a-HfO$_{2}$ slab with 6.7 surface OH per nm², reaction [C4H9S]* + HfCp(NMe2)3 → NMe2* + [C4H9S]Hf(C5H5)(NMe2)2 (HfCp(NMe2)3 = (cyclopentadienyl)tris(dimethylamido)hafnium) at a full inhibitor layer of butanethiol (bound by BuSH + OH* → C4H9S* + H2O; 3.3 per nm²), less one molecule per cell,, in-plane cell area 1.19 nm², pressure of the gas 10 Pa
functional: transition-state theory on ωB97M-V//r²SCAN+rVV10
remark: not checked against measurements; from a constrained structure, not a true saddle; in the adsorbed product the ligand only bridges to the surface; one patch of a glass that a learned potential made; the constraint may raise the top; the products lie above the transition state; the separated products may be too high; with estimated vibrations
log10 of the net rate per site in s⁻¹ at 150 °C, for this reaction in the absence of competing ones: -10.4
log10 of the net rate per site in s⁻¹ at 250 °C, for this reaction in the absence of competing ones: -10.9
log10 of the net rate per site in s⁻¹ at 350 °C, for this reaction in the absence of competing ones: -8.7

a-Al$_{2}$O$_{3}$ slab with 7.2 surface OH per nm², reaction MoO2Br2 → MoO2Br* + Br* at a full inhibitor layer of bis(dimethylamino)dimethylsilane (bound by SiMe2(NMe2)2 + H* → SiC4H12N* + C2H7N; 1.8 per nm²), less one molecule per cell,, in-plane cell area 1.11 nm², pressure of the gas 10 Pa
functional: transition-state theory on r²SCAN+rVV10
remark: not checked against measurements; one patch of a glass that a learned potential made; the product can fall back, so it assumes a further step that takes 1 s; the slab has a lower form; with estimated vibrations
log10 of the net rate per site in s⁻¹ at 250 °C, for this reaction in the absence of competing ones: -3.5
log10 of the net rate per site in s⁻¹ at 400 °C, for this reaction in the absence of competing ones: -5.4
log10 of the net rate per site in s⁻¹ at 550 °C, for this reaction in the absence of competing ones: -7.0

methylated amorphous SiO$_{2}$ with 2.8 × 10¹⁴ Si-CH$_{3}$/cm² and 1.4 × 10¹⁴ OH/cm² (SiOCH model), reaction O-H* + Ru(tmm)(CO)3 → O-Ru(CO)3(tmm·H)* (Ru(tmm)(CO)3 = tricarbonyl(trimethylenemethane)ruthenium) at a full inhibitor layer of butyltrihydroxysilane (bound by Si(nBu)(OH)3 → SiC4H11O3* + H*; 2.8 per nm²), less one molecule per cell,, in-plane cell area 1.45 nm², pressure of the gas 10 Pa
functional: transition-state theory on optB88-vdW//r²SCAN+rVV10
remark: not checked against measurements; a higher saddle may lie on the way; a surface atom is drawn up, over an unknown barrier; an unconfirmed saddle; one patch of a glass that a learned potential made; the product can fall back, so it assumes a further step that takes 1 s; the slab may have a lower form; with estimated vibrations
log10 of the net rate per site in s⁻¹ at 150 °C, for this reaction in the absence of competing ones: -10.2
log10 of the net rate per site in s⁻¹ at 250 °C, for this reaction in the absence of competing ones: -10.6
log10 of the net rate per site in s⁻¹ at 350 °C, for this reaction in the absence of competing ones: -11.1

amorphous Si3N4 with 4.3 NH2 and 4.3 NH per nm², reaction [C5H7O2]* + Ru(EtCp)2 → EtCp* + [C5H7O2]Ru(EtCp) (Ru(EtCp)2 = bis(ethylcyclopentadienyl)ruthenium) at a full inhibitor layer of acetylacetone (enol) (bound by Hacac + NH2* → C5H7O2* + NH3; 3.4 per nm²), 1.16 nm² cell, gas at 10 Pa
functional: transition-state theory on rev-vdW-DF2//r²SCAN+rVV10
remark: not checked against measurements; from a constrained structure, not a true saddle; its edge-sharing tetrahedra may be unusually reactive; one patch of a glass that a learned potential made; the final products' energy is unknown; the slab has a lower form; with estimated vibrations
log10 of the net rate per site in s⁻¹ at 150 °C, for this reaction in the absence of competing ones: -84.4
log10 of the net rate per site in s⁻¹ at 250 °C, for this reaction in the absence of competing ones: -68.5
log10 of the net rate per site in s⁻¹ at 350 °C, for this reaction in the absence of competing ones: -57.7

bare Ru(0001), reaction Ru(EtCp)2 → C14H17Ru* + H* (by C-H scission; Ru(EtCp)2 = bis(ethylcyclopentadienyl)ruthenium) at a full inhibitor layer of diethyl sulfide (bound by Et2S → C2H5S* + C2H5*; 2.5 per nm²), less one molecule per cell,, 1.57 nm² cell, gas at 10 Pa
functional: transition-state theory on optB88-vdW//r²SCAN+rVV10
remark: not checked against measurements; an unconfirmed saddle; assumes that the H is carried off; the inhibitors move aside, over an unknown barrier; with estimated vibrations
log10 of the net rate per site in s⁻¹ at 150 °C, for this reaction in the absence of competing ones: 3.7
log10 of the net rate per site in s⁻¹ at 250 °C, for this reaction in the absence of competing ones: 2.8
log10 of the net rate per site in s⁻¹ at 350 °C, for this reaction in the absence of competing ones: 2.2

bare (110) face of molybdenum, reaction MoO2Cl2 → MoOCl2* + O* at a full inhibitor layer of hexafluoroacetylacetone (enol) (bound by Hhfac → C5HO2F6* + ½ H2; 2.6 per nm²), in-plane cell area 1.54 nm², pressure of the gas 10 Pa
functional: transition-state theory on r²SCAN+rVV10
remark: not checked against measurements; from a constrained structure, not a true saddle; other bonds change too; the inhibitors move aside, over an unknown barrier; the rate leaves out the wait in a deeper state, so may be far too fast; the top may be a constrained point on the way into the layer; with estimated vibrations
log10 of the net rate per site in s⁻¹ at 250 °C, for this reaction in the absence of competing ones: -6.9
log10 of the net rate per site in s⁻¹ at 400 °C, for this reaction in the absence of competing ones: -5.5
log10 of the net rate per site in s⁻¹ at 550 °C, for this reaction in the absence of competing ones: -4.5

bare (110) face of tungsten, reaction SiH(NMe2)3 → Si(NMe2)3* + H* (SiH(NMe2)3 = tris(dimethylamino)silane) at a full inhibitor layer of butanethiol (bound by BuSH → C4H9* + S* + ½ H2; 2.7 per nm²), less one molecule per cell,, in-plane cell area 1.48 nm², pressure of the gas 10 Pa
functional: transition-state theory on rev-vdW-DF2//r²SCAN+rVV10
remark: not checked against measurements; assumes that the H is carried off; the inhibitors move aside, over an unknown barrier; with estimated vibrations
log10 of the net rate per site in s⁻¹ at 150 °C, for this reaction in the absence of competing ones: 4.3
log10 of the net rate per site in s⁻¹ at 250 °C, for this reaction in the absence of competing ones: 4.3
log10 of the net rate per site in s⁻¹ at 350 °C, for this reaction in the absence of competing ones: 4.2

clean (100)-oriented TiN surface, reaction Ru(PhEt)(Et-chd) → Ru(PhEt)* + Et-chd* (Ru(PhEt)(Et-chd) = (1-ethyl-1,4-cyclohexadiene)(ethylbenzene)ruthenium) at a full inhibitor layer of butanal (bound by butanal → C4H7O* + ½ H2; 5.6 per nm²), in-plane cell area 1.78 nm², pressure of the gas 10 Pa
functional: transition-state theory on optB88-vdW//r²SCAN+rVV10
remark: not checked against measurements; from a constrained structure, not a true saddle; its electronic state is in doubt; the final products' energy is unknown; with estimated vibrations
log10 of the net rate per site in s⁻¹ at 150 °C, for this reaction in the absence of competing ones: -58.6
log10 of the net rate per site in s⁻¹ at 250 °C, for this reaction in the absence of competing ones: -47.7
log10 of the net rate per site in s⁻¹ at 350 °C, for this reaction in the absence of competing ones: -40.2